DFT results

- Cu2WTe4 (I-42m), temperature: 600, bands: hse06, carriers: holes, doping: 19: perturbation theory (r²SCAN) ε_inf specified in the AMSET settings 9.3
- Cs3Sb2Br9 (P-3m1), temperature: 300, bands: hse06, carriers: holes, doping: 19: perturbation theory (r²SCAN) ε_inf specified in the AMSET settings 4.3
- Rb2Na2Sn2Sb2BrCl (R3m): perturbation theory (r²SCAN) ε_inf specified in the AMSET settings 7.2
- Rb2GaAlSn4 (P21), temperature: 900, bands: hse06, carriers: electrons, doping: 19: perturbation theory (r²SCAN) ε_inf specified in the AMSET settings 19.6
- BiCdI2 (P-3m1), temperature: 600, bands: hse06, carriers: electrons, doping: 19: perturbation theory (r²SCAN) ε_inf specified in the AMSET settings 8.1
- CsInSb4 (Pnma), temperature: 600, bands: hse06, carriers: electrons, doping: 19: perturbation theory (r²SCAN) ε_inf specified in the AMSET settings 10.2
- (Se4S2)(Se6)2 (P-1): perturbation theory (r²SCAN) ε_inf specified in the AMSET settings 7.2
- Cs2Pd3SnSe6 (R-3m), temperature: 300, bands: hse06, carriers: holes, doping: 19: perturbation theory (r²SCAN) ε_inf specified in the AMSET settings 7.5
- Cu2HfSe3 (C2/m), temperature: 900, bands: hse06, carriers: holes, doping: 19: perturbation theory (r²SCAN) ε_inf specified in the AMSET settings 9.6
- BaMg2BiSb (P3m1), temperature: 300, bands: hse06, carriers: electrons, doping: 19: perturbation theory (r²SCAN) ε_inf specified in the AMSET settings 9.6
- NaAgIn2Se4 (P2/m): perturbation theory (r²SCAN) ε_inf specified in the AMSET settings 11.0
- AcAs (Fm-3m), temperature: 600, bands: hse06, carriers: electrons, doping: 19: perturbation theory (r²SCAN) ε_inf specified in the AMSET settings 13.9
- BaSn5S6 (Pmn21), temperature: 600, bands: hse06, carriers: holes, doping: 19: perturbation theory (r²SCAN) ε_inf specified in the AMSET settings 10.1
- Sr2AuSb (Fm-3m), temperature: 300, bands: hse06, carriers: electrons, doping: 19: perturbation theory (r²SCAN) ε_inf specified in the AMSET settings 18.6
- K2Hg3NiO6 (R-3), temperature: 600, bands: hse06, carriers: electrons, doping: 19: perturbation theory (r²SCAN+U) ε_inf specified in the AMSET settings 5.2
- YGeSbTe4 (P21/m): perturbation theory (r²SCAN) ε_inf specified in the AMSET settings 13.8
- TiPdPb (F-43m), temperature: 600, bands: hse06, carriers: electrons, doping: 19: perturbation theory (r²SCAN) ε_inf specified in the AMSET settings 24.9
- NaCu3TiSe4 (P-43m), temperature: 300, bands: hse06, carriers: electrons, doping: 19: perturbation theory (r²SCAN) ε_inf specified in the AMSET settings 6.3
- Ga2Te5 (I4/m), temperature: 600, bands: hse06, carriers: electrons, doping: 19: perturbation theory (r²SCAN) ε_inf specified in the AMSET settings 13.1
- CsAg3S2 (P-3m1), temperature: 900, bands: hse06, carriers: holes, doping: 19: perturbation theory (r²SCAN) ε_inf specified in the AMSET settings 4.3
- ordered CdSb0.5As0.5 (P2_1/c), temperature: 600, bands: hse06, carriers: holes, doping: 19: perturbation theory (r²SCAN) ε_inf specified in the AMSET settings 19.6
- ZnH2 (P4_2/mnm), temperature: 300, bands: hse06, carriers: electrons, doping: 19: perturbation theory (r²SCAN) ε_inf specified in the AMSET settings 7.9
- HfSn2O4 (P4_2/mbc), temperature: 900, bands: hse06, carriers: holes, doping: 19: perturbation theory (r²SCAN) ε_inf specified in the AMSET settings 4.9
- wurtzite AlSb, temperature: 900, bands: hse06, carriers: electrons, doping: 19: perturbation theory (r²SCAN) ε_inf specified in the AMSET settings 10.0
- Rb2BaPb2UO9 (P-3c1), temperature: 900, bands: hse06, carriers: electrons, doping: 19: perturbation theory (r²SCAN) ε_inf specified in the AMSET settings 5.8
- gamma-In2Se3 (P6_1): perturbation theory (r²SCAN) ε_inf specified in the AMSET settings 6.8
- Cu2MoO4 (P2/c), temperature: 900, bands: hse06, carriers: electrons, doping: 19: perturbation theory (r²SCAN+U) ε_inf specified in the AMSET settings 7.6
- tellurobismuthite (Bi2Te3), temperature: 600, bands: hse06, carriers: holes, doping: 19: perturbation theory (r²SCAN) ε_inf specified in the AMSET settings 24.0
- Cu3Hg2Ga3Ge4Te16 (P-4), temperature: 600, bands: hse06, carriers: electrons, doping: 19: perturbation theory (r²SCAN) ε_inf specified in the AMSET settings 12.5
- SbAsTe3 (C2/m), temperature: 600, bands: hse06, carriers: electrons, doping: 19: perturbation theory (r²SCAN) ε_inf specified in the AMSET settings 33.8
- Bi2SeS2 (R3m): perturbation theory (r²SCAN) ε_inf specified in the AMSET settings 12.9
- MgGa2SnAs4 (I-42m): perturbation theory (r²SCAN) ε_inf specified in the AMSET settings 11.0